Computed values

We ran r2SCAN meta-GGA on Ca3Ga2Si2 [Immm] (remark: metallic, and in good metals electrons carry most of the heat) and found that its K/G is 1.32, its v_l is 5.91 km/s, its S-wave velocity V_S is 3.63 km/s, its Debye-averaged speed of sound is 4.00 km/s, its Debye temperature θ_D is 416 K and its minimum lattice thermal conductivity is 0.89 W/m-K.
We ran r2SCAN meta-GGA on tetragonal Zn2Rh4FeZr [P4/mmm, no. 123] (remark: metallic, and in good metals electrons carry most of the heat) and found that its K/G is 2.29, its v_l is 5.60 km/s, its S-wave velocity V_S is 2.94 km/s, its Debye-averaged speed of sound is 3.29 km/s, its Debye temperature θ_D is 404 K and its minimum lattice thermal conductivity is 1.1 W/m-K.
When orthorhombic RhCo5Sc6 [Cmmm, no. 65] is calculated with r2SCAN meta-GGA (remark: metallic, and in good metals electrons carry most of the heat), the K/G is 1.61, the v_l is 5.75 km/s, the S-wave velocity V_S is 3.35 km/s, the Debye-averaged speed of sound is 3.72 km/s, the Debye temperature θ_D is 442 K and the minimum lattice thermal conductivity is 1.1 W/m-K.
We ran r2SCAN meta-GGA on tetragonal SnAl4Au3La2 [P-4m2, no. 115] (remark: metallic, and in good metals electrons carry most of the heat) and found that its K/G is 2.29, its v_l is 4.22 km/s, its S-wave velocity V_S is 2.22 km/s, its Debye-averaged speed of sound is 2.48 km/s, its Debye temperature θ_D is 266 K and its minimum lattice thermal conductivity is 0.63 W/m-K.
When tetragonal AlFeZr4 [P4/mcc, no. 124] is calculated with r2SCAN meta-GGA (remark: metallic, and in good metals electrons carry most of the heat), the K/G is 2.64, the v_l is 5.08 km/s, the S-wave velocity V_S is 2.55 km/s, the Debye-averaged speed of sound is 2.86 km/s, the Debye temperature θ_D is 313 K and the minimum lattice thermal conductivity is 0.76 W/m-K.
We ran r2SCAN meta-GGA on monoclinic Rh4La3SrO12 [Pm, no. 6] (remark: metallic, and in good metals electrons carry most of the heat) and found that its K/G is 3.19, its v_l is 6.00 km/s, its S-wave velocity V_S is 2.82 km/s, its Debye-averaged speed of sound is 3.17 km/s, its Debye temperature θ_D is 408 K and its minimum lattice thermal conductivity is 1.2 W/m-K.
We ran r2SCAN meta-GGA on TiV4Al5 [P4/mmm] (remark: metallic, and in good metals electrons carry most of the heat) and found that its K/G is 2.15, its v_l is 6.54 km/s, its S-wave velocity V_S is 3.50 km/s, its Debye-averaged speed of sound is 3.91 km/s, its Debye temperature θ_D is 475 K and its minimum lattice thermal conductivity is 1.3 W/m-K.
We ran r2SCAN meta-GGA on orthorhombic Ga4CuNiMg2 [Amm2, no. 38] (remark: metallic, and in good metals electrons carry most of the heat) and found that its K/G is 1.87, its v_l is 5.09 km/s, its S-wave velocity V_S is 2.85 km/s, its Debye-averaged speed of sound is 3.17 km/s, its Debye temperature θ_D is 378 K and its minimum lattice thermal conductivity is 0.96 W/m-K.
When Ti3Fe2Pd [P4/mmm] is calculated with r2SCAN meta-GGA (remark: metallic, and in good metals electrons carry most of the heat), the K/G is 2.38, the v_l is 5.57 km/s, the S-wave velocity V_S is 2.89 km/s, the Debye-averaged speed of sound is 3.23 km/s, the Debye temperature θ_D is 398 K and the minimum lattice thermal conductivity is 1.1 W/m-K.
We ran r2SCAN meta-GGA on trigonal SnCaTeO6 [P312, no. 149] and found that its K/G is 1.95, its v_l is 5.86 km/s, its S-wave velocity V_S is 3.23 km/s, its Debye-averaged speed of sound is 3.60 km/s, its Debye temperature θ_D is 451 K and its minimum lattice thermal conductivity is 1.2 W/m-K.
We ran r2SCAN meta-GGA on Pt4Cu5Ge [P-1] (remark: metallic, and in good metals electrons carry most of the heat) and found that its K/G is 3.25, its v_l is 4.42 km/s, its S-wave velocity V_S is 2.06 km/s, its Debye-averaged speed of sound is 2.32 km/s, its Debye temperature θ_D is 292 K and its minimum lattice thermal conductivity is 0.84 W/m-K.
We ran r2SCAN meta-GGA on trigonal Au2CaSrAs2 [P-3m1, no. 164] (remark: metallic, and in good metals electrons carry most of the heat) and found that its K/G is 1.92, its v_l is 3.77 km/s, its S-wave velocity V_S is 2.09 km/s, its Debye-averaged speed of sound is 2.33 km/s, its Debye temperature θ_D is 242 K and its minimum lattice thermal conductivity is 0.54 W/m-K.
We ran r²SCAN+U on Ba2HfVO6 [I4/mmm] and found that its K/G is 1.59, its v_l is 6.49 km/s, its S-wave velocity V_S is 3.79 km/s, its Debye-averaged speed of sound is 4.20 km/s, its Debye temperature θ_D is 527 K and its minimum lattice thermal conductivity is 1.4 W/m-K.
We ran r2SCAN meta-GGA on tetragonal AlNi3Y2Si4 [P-4m2, no. 115] (remark: metallic, and in good metals electrons carry most of the heat) and found that its K/G is 1.88, its v_l is 6.63 km/s, its S-wave velocity V_S is 3.70 km/s, its Debye-averaged speed of sound is 4.12 km/s, its Debye temperature θ_D is 494 K and its minimum lattice thermal conductivity is 1.3 W/m-K.
When PdTe5 [P2/m] is calculated with r²SCAN+rVV10 (remark: metallic, and in good metals electrons carry most of the heat), the K/G is 2.05, the v_l is 3.11 km/s, the S-wave velocity V_S is 1.69 km/s, the Debye-averaged speed of sound is 1.89 km/s, the Debye temperature θ_D is 184 K and the minimum lattice thermal conductivity is 0.39 W/m-K.
When tetragonal ZnPd9Y2 [P4/mmm, no. 123] is calculated with r2SCAN meta-GGA (remark: metallic, and in good metals electrons carry most of the heat), the K/G is 3.18, the v_l is 4.49 km/s, the S-wave velocity V_S is 2.12 km/s, the Debye-averaged speed of sound is 2.38 km/s, the Debye temperature θ_D is 280 K and the minimum lattice thermal conductivity is 0.75 W/m-K.
We ran r2SCAN meta-GGA on monoclinic FeHf2Si2 [C2/m, no. 12] (remark: metallic, and in good metals electrons carry most of the heat) and found that its K/G is 1.47, its v_l is 5.43 km/s, its S-wave velocity V_S is 3.24 km/s, its Debye-averaged speed of sound is 3.59 km/s, its Debye temperature θ_D is 427 K and its minimum lattice thermal conductivity is 1.1 W/m-K.
When Ta3W [Pm-3n] is calculated with r2SCAN meta-GGA (remark: metallic, and in good metals electrons carry most of the heat), the K/G is 7.03, the v_l is 3.99 km/s, the S-wave velocity V_S is 1.38 km/s, the Debye-averaged speed of sound is 1.57 km/s, the Debye temperature θ_D is 179 K and the minimum lattice thermal conductivity is 0.55 W/m-K.
We ran r2SCAN meta-GGA on hexagonal AlZn3Ta2 [P63/mmc, no. 194] (remark: metallic, and in good metals electrons carry most of the heat) and found that its K/G is 1.53, its v_l is 5.37 km/s, its S-wave velocity V_S is 3.17 km/s, its Debye-averaged speed of sound is 3.51 km/s, its Debye temperature θ_D is 427 K and its minimum lattice thermal conductivity is 1.1 W/m-K.
We ran r2SCAN meta-GGA on tetragonal RhRu2Ta3 [P4/mmm, no. 123] (remark: metallic, and in good metals electrons carry most of the heat) and found that its K/G is 3.04, its v_l is 5.02 km/s, its S-wave velocity V_S is 2.40 km/s, its Debye-averaged speed of sound is 2.70 km/s, its Debye temperature θ_D is 320 K and its minimum lattice thermal conductivity is 0.87 W/m-K.
We ran r2SCAN meta-GGA on triclinic Cu6OF11 [P1, no. 1] and found that its K/G is 2.71, its v_l is 5.33 km/s, its S-wave velocity V_S is 2.65 km/s, its Debye-averaged speed of sound is 2.97 km/s, its Debye temperature θ_D is 396 K and its minimum lattice thermal conductivity is 1.2 W/m-K.
When tetragonal ordered MgGa0.5Al0.5 [P4/mmm, no. 123] is calculated with r2SCAN meta-GGA (remark: metallic, and in good metals electrons carry most of the heat), the K/G is 1.69, the v_l is 5.61 km/s, the S-wave velocity V_S is 3.22 km/s, the Debye-averaged speed of sound is 3.58 km/s, the Debye temperature θ_D is 403 K and the minimum lattice thermal conductivity is 0.96 W/m-K.
When orthorhombic MoMnN2 [Pbcm, no. 57] is calculated with r2SCAN meta-GGA, the K/G is 1.99, the v_l is 7.54 km/s, the S-wave velocity V_S is 4.14 km/s, the Debye-averaged speed of sound is 4.61 km/s, the Debye temperature θ_D is 636 K and the minimum lattice thermal conductivity is 1.9 W/m-K.
We ran r2SCAN meta-GGA on tetragonal Ga4ZnPd3Ca2 [P-4m2, no. 115] (remark: metallic, and in good metals electrons carry most of the heat) and found that its K/G is 5.05, its v_l is 4.10 km/s, its S-wave velocity V_S is 1.62 km/s, its Debye-averaged speed of sound is 1.84 km/s, its Debye temperature θ_D is 205 K and its minimum lattice thermal conductivity is 0.58 W/m-K.
When orthorhombic ordered Mg2.5Zn2.5Pd [Immm, no. 71] is calculated with r2SCAN meta-GGA (remark: metallic, and in good metals electrons carry most of the heat), the K/G is 2.17, the v_l is 4.77 km/s, the S-wave velocity V_S is 2.55 km/s, the Debye-averaged speed of sound is 2.85 km/s, the Debye temperature θ_D is 328 K and the minimum lattice thermal conductivity is 0.82 W/m-K.
We ran r2SCAN meta-GGA on tetragonal PtRhNiMo [I-4m2, no. 119] (remark: metallic, and in good metals electrons carry most of the heat) and found that its K/G is 2.23, its v_l is 5.73 km/s, its S-wave velocity V_S is 3.04 km/s, its Debye-averaged speed of sound is 3.39 km/s, its Debye temperature θ_D is 422 K and its minimum lattice thermal conductivity is 1.1 W/m-K.
When tetragonal PbTe3 [P4/nmm, no. 129] is calculated with r²SCAN+rVV10 (remark: metallic, and in good metals electrons carry most of the heat), the K/G is 4.51, the v_l is 2.90 km/s, the S-wave velocity V_S is 1.20 km/s, the Debye-averaged speed of sound is 1.36 km/s, the Debye temperature θ_D is 126 K and the minimum lattice thermal conductivity is 0.29 W/m-K.
When hexagonal RhCr2N [P-6m2, no. 187] is calculated with r2SCAN meta-GGA (remark: metallic, and in good metals electrons carry most of the heat), the K/G is 1.65, the v_l is 6.77 km/s, the S-wave velocity V_S is 3.92 km/s, the Debye-averaged speed of sound is 4.35 km/s, the Debye temperature θ_D is 579 K and the minimum lattice thermal conductivity is 1.6 W/m-K.
We ran r2SCAN meta-GGA on MnFe3Al [P21/c] (remark: metallic, and in good metals electrons carry most of the heat) and found that its K/G is 1.78, its v_l is 5.71 km/s, its S-wave velocity V_S is 3.24 km/s, its Debye-averaged speed of sound is 3.60 km/s, its Debye temperature θ_D is 461 K and its minimum lattice thermal conductivity is 1.3 W/m-K.
We ran r2SCAN meta-GGA on monoclinic Au6Pd2Zr [C2/m, no. 12] (remark: metallic, and in good metals electrons carry most of the heat) and found that its K/G is 4.01, its v_l is 3.63 km/s, its S-wave velocity V_S is 1.57 km/s, its Debye-averaged speed of sound is 1.77 km/s, its Debye temperature θ_D is 204 K and its minimum lattice thermal conductivity is 0.56 W/m-K.
When tetragonal Al4Zn3CuLa2 [P-4m2, no. 115] is calculated with r2SCAN meta-GGA (remark: metallic, and in good metals electrons carry most of the heat), the K/G is 1.70, the v_l is 5.14 km/s, the S-wave velocity V_S is 2.95 km/s, the Debye-averaged speed of sound is 3.28 km/s, the Debye temperature θ_D is 362 K and the minimum lattice thermal conductivity is 0.84 W/m-K.
When hexagonal GaLaCa [P63/mmc, no. 194] is calculated with r2SCAN meta-GGA (remark: metallic, and in good metals electrons carry most of the heat), the K/G is 1.47, the v_l is 4.11 km/s, the S-wave velocity V_S is 2.45 km/s, the Debye-averaged speed of sound is 2.72 km/s, the Debye temperature θ_D is 264 K and the minimum lattice thermal conductivity is 0.53 W/m-K.